Calculated properties

[PBE0-D3(BJ)//ωB97X-D3(BJ)] gaseous RuFCl3⁻, quartet, anion of: trichlorofluororuthenium: electronic energy of the sextet relative to the quartet = 0.39 eV
[HSE] ordered In₀.₁₂₅Al₀.₈₇₅N (Cm), W_Al, an ordered alloy, on the 4b site with 4 N neighbours at a mean 1.90 Å: emission width at 300 K (electron capture at charge +2) = 0.66 eV
[binary-encounter-Bethe (BEB) theory on Hartree-Fock orbitals with an ωB97M-V threshold] gaseous YCl3(SMe2), name: trichloro(dimethyl sulfide)yttrium (remark: not checked against measurements; Hartree-Fock's electronic state may differ from DFT's): peak total electron-impact ionization cross section = 21.7 Å², electron energy at the peak of the ionization cross section = 71 eV
[HSE06 on r2SCAN geometries] In-Ga-Zn oxide (amorphous, 4:2:3 metal atomic ratio), O atom (neighbours In at 2.16 Å (which has 5 O), In at 2.17 Å (4 O), In at 2.25 Å (6 O), In at 2.33 Å (6 O); 2.86 Å from the defect) at an O vacancy (charge +1; the missing O was bonded to 3 In and 1 Zn; nearest metals Zn at 2.0 Å, In at 2.1 Å, In at 2.5 Å, In at 3.0 Å and Zn at 3.6 Å) (remark: a learned potential made the glass; it may ionize in a larger cell; this form is never the stable one in HSE06): net s spin on the atom (in its PAW sphere) = 0.012 electrons, net p spin on the atom (in its PAW sphere) = 0.058 electrons
[r2SCAN on r2SCAN+rVV10 geometries] amorphous HfO₂ with a surface OH density of 6.7 nm⁻², intact adsorbed MoO2Cl2, coverage 0.84 per nm² (remark: one small patch, and a learned potential made the glass): shift of the vacuum level by the adsorbate (relative to the adsorbate-free surface) = 0.82 eV
[HSE06-D3(BJ)//r2SCAN+rVV10 with a ωB97M-V cluster correction] α-cristobalite SiO₂(101) slab terminated by 4.9 single Si–OH groups per nm² of surface, etch step (*O)Si(CH3)3 + HF(g) + NH3(g) → *OH + NH3(g) + SiF(CH3)3(g) (HF breaking the last Si-O back bond, with NH3 as the proton's relay), 1.63 nm² cell (remark: not checked against measurements): co-adsorption energy of both molecules before reaction (negative if bound) = -1.55 eV
[PBEsol + Landauer transport] S substituting for Mo at the (112)[1-10] symmetric tilt grain boundary in C11b MoSi2, 2.44 solute atoms per nm² (remark: the same calculation in r2SCAN missed its lab check on pure metals' clean boundaries; the functionals differ widely on the added resistance; may not be converged; sensitive to the cell, as the crystal has few channels): specific resistance added to the clean boundary's = -1.6 fΩ m², specific resistance = 12.1 fΩ m², mean electron reflection probability = 63.6 %, Landauer conductance per area = 0.05252 ×10¹⁵ S/m²
[r²SCAN] In-Ga-Zn oxide (amorphous, 1:3:6 metal atomic ratio), O atom (bonded to 1 Ga and 3 Zn; 3.80 Å from the defect) at interstitial H (charge +1; as a hydroxyl; nearest metals Zn at 2.4 Å, Zn at 2.5 Å, Zn at 2.6 Å, Zn at 2.8 Å and Zn at 2.9 Å) (remark: not checked against measurements; a learned potential made the glass; includes a lasting rearrangement of the glass; without the cell's charged background, about 0.2 eV higher per unit of positive charge; with the core hole its sign may differ): initial-state O 1s binding-energy shift (relative to its element's mean in the defect-free film) = 0.40 eV, initial-state O 1s binding-energy shift (relative to the same atom without the defect) = -0.01 eV
[transition-state theory on ωB97M(2)//PBE0-D3(BJ)] gas-phase reaction ZnH(nPr) → ZnH2 + propene (remark: not checked against measurements): log10 of the high-pressure rate constant in s⁻¹ (200 °C) = -6.9, log10 of the high-pressure rate constant in s⁻¹ (300 °C) = -3.4, log10 of the high-pressure rate constant in s⁻¹ (400 °C) = -0.9
[transition-state theory on RPBE//r2SCAN+rVV10] hydroxylated monoclinic ZrO₂(1̄11) with 4.5 bridging OH/nm², reaction (O)2Zr(C5H5)(NMe2)* + H2O → (O)2Zr(C5H5)(OH)* + HNMe2 (co-reactant's ligand exchange; following O-H* + ZrCp(NMe2)3 → O-Zr(C5H5)(NMe2)2* + HNMe2 and then O-H* + O-Zr(C5H5)(NMe2)2* → (O)2Zr(C5H5)(NMe2)* + HNMe2; the grafted Zr is bonded to three O of the surface), 1.33 nm² cell (remark: r2SCAN+rVV10 missed its lab check on barriers): log10 of the rate of crossing the barrier in s⁻¹ (from the gas at 1 Torr, per free site, 200 °C) = 1.7, log10 of the rate of crossing the barrier in s⁻¹ (from the gas at 1 Torr, per free site, 300 °C) = 1.8, log10 of the rate of crossing the barrier in s⁻¹ (from the gas at 1 Torr, per free site, 400 °C) = 1.9, log10 of the rate constant of crossing the barrier in s⁻¹ (from the adsorbed state, 100 °C) = 7.2, log10 of the rate constant of crossing the barrier in s⁻¹ (from the adsorbed state, 200 °C) = 8.5, log10 of the rate constant of crossing the barrier in s⁻¹ (from the adsorbed state, 300 °C) = 9.4
[harmonic transition-state theory on optB88-vdW//rev-vdW-DF2] CH₄(a) → CH₃(a) + H(a) on the Si-terminated (111) face of CoSi₂ (remark: the same calculation in rev-vdW-DF2 missed its lab check on barriers; the barrier may be too low, as DFT didn't follow the whole path): log10 of the forward rate constant in s⁻¹ (200 °C) = -4.3, log10 of the forward rate constant in s⁻¹ (300 °C) = -2.0, log10 of the forward rate constant in s⁻¹ (400 °C) = -0.3, log10 of the backward rate constant in s⁻¹ (300 °C, per site at unit coverages) = 0.2, log10 of the reaction probability per collision from the gas (300 °C) = -12.7
[r²SCAN] the Σ3 (552)/(112)[1-10] asymmetric tilt grain boundary in fcc Ir (remark: this method missed its lab check): grain boundary energy = 0.777 J/m², excess volume per area = 0.16 Å
[r²SCAN] W-substituted SnO₂ (P42/mnm, Sn-site dopant fraction x = 4.17%, N_W = 1.1×10²¹ cm⁻³), periodic array of neutral dopants, at the undoped r2SCAN lattice, no spin-orbit coupling (remark: not checked against measurements; dopant states pin the Fermi level, so the carrier count is an estimate): dopant scattering potential for electrons (rms matrix element times cell volume, between states 0.65 Å⁻¹ apart and 1.50 eV from the band edge) = 48 eV Å³
[r2SCAN+rVV10//rev-vdW-DF2] SiI2N(C(CH3)(NCH3))(CH3) adsorbed on Ru/Si-terminated CsCl-type RuSi(110) (remark: the same calculation in rev-vdW-DF2 missed its lab check): formation energy (against CH4(g), NH3(g), SiH4(g), HI(g) and H2(g)) = 0.49 eV
[r2SCAN+rVV10//rev-vdW-DF2] CH₃CH₂CH₂* → CH₃CHCH₂* + H* on Mo(110) (remark: the same calculation in rev-vdW-DF2 missed its lab check): activation barrier from the adsorbed reactant = 0.27 eV
[GGA-PBEsol] the Zr adatom on Zr-terminated CuAl2-type Zr2Si(110), ideal cut, lowest-energy termination (remark: the same calculation in r2SCAN missed its lab check on pure metals' adatoms; this ideal face wouldn't be stable in equilibrium): migration barrier (along [001]) = 1.04 eV, activation energy of diffusion, formation plus migration (along [001], stoichiometric crystal at 300 °C) = 2.05 eV, migration barrier (across [001]) = 1.04 eV, activation energy of diffusion, formation plus migration (across [001], stoichiometric crystal at 300 °C) = 2.05 eV
[r²SCAN] CuAl2 (I4/mcm), H-O pair (interstitial H and interstitial O), θ phase structure, 96-site supercell, 2.90 Å apart, sharing no host neighbours, H beside 2 Al, O beside 4 Al: change in the relaxation volume on pairing = -1.5 Å³, largest displacement of a host atom = 0.30 Å, Bader charge of H = -0.93 e, shortest H-Al distance = 1.70 Å, Bader charge of O = -1.81 e, shortest O-Al distance = 1.93 Å
[r2SCAN-D4//ωB97X-D3(BJ)] AlHCl⁺ + F + 2e⁻ channel in electron ionization of gaseous AlHFCl (remark: not checked against measurements): thermochemical threshold energy at 0 K = 14.17 eV
[r²SCAN] ordered Na₀.₅Li₂.₅Sn₂ (R3m), r2SCAN structure: mean Fermi velocity = 5.56 ×10⁵ m/s
[r2SCAN+rVV10] Ru(EtCp)2 adsorbed on amorphous Si2N2O with 1.7 NH2, 3.4 OH and 3.4 NH per nm², coverage 0.85 per nm², intact (remark: one small patch, and a learned potential made the glass; the surface is metastable, as it has a lower form): shortest nonbonded distance from adsorbate Ru to surface H = 2.81 Å, largest change in Ru-C bond length on adsorption = 0.018 Å
[harmonic transition-state theory on r2SCAN+rVV10//rev-vdW-DF2] dissociation of adsorbed cyclo[CH₂CH₂CH₂CHCH] into cyclo[CH₂CH₂CHCHCH]* and H* on Ni(111) (remark: the same calculation in rev-vdW-DF2 missed its lab check on barriers): log10 of the forward rate constant in s⁻¹ (200 °C) = 9.5, log10 of the forward rate constant in s⁻¹ (300 °C) = 10.1, log10 of the forward rate constant in s⁻¹ (400 °C) = 10.6, log10 of the backward rate constant in s⁻¹ (300 °C, per site at unit coverages) = 8.1, log10 of the reaction probability per collision from the gas (300 °C) = 0.0
[r2SCAN+rVV10] β-Si3N4(0001) with 6.0 OH and 6.0 NH per nm², reaction O-H* + MoO2Cl2 → O-MoO2Cl* + HCl at a full inhibitor layer of (dimethylamino)trimethylsilane (bound by SiMe3(NMe2) + H* → SiC3H9* + C2H7N; 2.0 per nm²), less one molecule per cell,, 1.50 nm² cell (remark: the slab has a lower form): Bader charge of the reacting O atom at the transition state = -1.36 e, Bader charge of the reacting H atom at the transition state = 0.52 e, Bader charge of the reacting Mo atom at the transition state = 2.58 e, Bader charge of the reacting Cl atom at the transition state = -0.57 e
[r²SCAN] low-density a-InGaZnO₄ (ρ = 5.53 g/cm³), Zn atom (with a share of the trapped electrons; neighbours O at 1.95, 1.99 and 2.11 Å; nearest metal Zn at 2.52 Å; 2.46 Å from the defect) at an O vacancy holding one H (charge -1; as H on metal; the missing O was bonded to 1 Ga and 3 Zn; nearest metals Zn at 2.0 Å, Ga at 2.2 Å, Zn at 2.5 Å, Zn at 2.5 Å and Zn at 2.7 Å) (remark: not checked against measurements; a learned potential made the glass; it may ionize in a larger cell; metals trap two of the electrons, and in HSE06 such forms are almost never as stable as charge +1; without the cell's charged background, about 0.2 eV higher per unit of positive charge; with the core hole its sign may differ): initial-state Zn 1s binding-energy shift (relative to its element's mean in the defect-free film) = 0.16 eV, initial-state Zn 1s binding-energy shift (relative to the same atom without the defect) = 0.18 eV
[DD-r2SCAN] ordered Hf₀.₅Zr₀.₅O₂ (Pc), Ge_Hf, an ordered alloy, in its lowest form at each charge (remark: the supercell may bias an open shell's anisotropy; not checked against measurements): slope of the formation energy with tensile biaxial strain in the (001) plane (charge +1, Fermi level at the valence band top) = 9 meV/%, slope of the formation energy with tensile strain under uniaxial stress along [100] (charge +1, Fermi level at the valence band top) = -48 meV/%
[r²SCAN] V- and N-doped o-Hf₀.₅Zr₀.₅O₂ (Pca2₁), V on 6.25% of cation sites and N on 3.12% of anion sites, stress-free, one quasi-random Hf15Zr15V2O62N2 cell, single domain, axis 1 the long one and 3 along the polarization as counted from fluorite (remark: not checked against measurements; functionals disagree widely): piezoelectric constant d33 = -1.5 pm/V, piezoelectric constant d33,f of a clamped film (along c) = -4.11 pm/V
[r2SCAN+rVV10] fully OH-covered Si-face 4H-SiC(0001) surface (one OH on each surface Si), band of the torsion of OH bonded to Si (mixed with the motion of the slab's own bonds; 7 modes per cell), 1.0 nm² cell (remark: an idealized termination; less sure, as it couples to atoms that were held): harmonic wavenumber of the band's lowest mode = 456 cm-1, harmonic wavenumber of the band's highest mode = 509 cm-1
[HSE06 on r2SCAN geometries] In-Ga-Zn oxide (amorphous, 2:2:1 metal atomic ratio), O atom (bonded to 1 In and 2 Ga at 1.84 to 2.11 Å), defect-free, quenched sample 4 (remark: such values missed their lab check; a learned potential made the glass): quadrupole coupling C_Q of ¹⁷O = 6.89 MHz
[scalar-relativistic CCSD(T)] an isolated pair of neutral C and Na atoms, lowest electronic state found, head-on collision, by centre-of-mass energy (remark: not checked against measurements): distance of closest approach (at 1 eV) = 1.587 Å, distance of closest approach (at 3 eV) = 1.469 Å, distance of closest approach (at 10 eV) = 1.186 Å, distance of closest approach (at 30 eV) = 0.878 Å, distance of closest approach (at 100 eV) = 0.621 Å, distance of closest approach (at 300 eV) = 0.4349 Å
[r²SCAN] complex stacking fault on (1 1 1) with displacement vector 1/6[1 1 -2] in L12 Al3Lu: excess volume per area = 0.23 Å, shortest Al-Al distance = 2.84 Å, shortest Al-Lu distance = 2.89 Å, shortest Lu-Lu distance = 3.23 Å
[ωB97X-D3(BJ)] the transition state of the gas-phase ligand exchange Ru(C2H5)Cp(CO)2 + AlI3 → RuCpI(CO)2 + Al(C2H5)I2, singlet path: Al-C distance (forming bond) = 1.96 Å, Al-C Mayer bond order (forming bond) = 0.96
[RPBE] Ti at the Σ9 (114)[11̄0] symmetric tilt grain boundary in fcc Cu, 0.92 solute atoms per nm² (remark: the same calculation in r2SCAN missed its lab check; a lower structure may exist): segregation energy from its most stable site in bulk Cu (negative if bound) (most stable site) = -0.33 eV
[r²SCAN] amorphous InZnO_x (In/Zn = 1/5), O atom (bonded to 1 In and 4 Zn; to 1 In and 3 Zn without the defect; 3.99 Å from the defect) at interstitial H (charge -1; as H on metal; nearest metals Zn at 1.6 Å, Zn at 1.9 Å, Zn at 2.4 Å, Zn at 2.4 Å and Zn at 2.9 Å) (remark: not checked against measurements; a learned potential made the glass; usually not the lowest form at this charge; without the cell's charged background, about 0.2 eV higher per unit of positive charge; with the core hole its sign may differ): initial-state O 1s binding-energy shift (relative to its element's mean in the defect-free film) = -0.06 eV, initial-state O 1s binding-energy shift (relative to the same atom without the defect) = -0.14 eV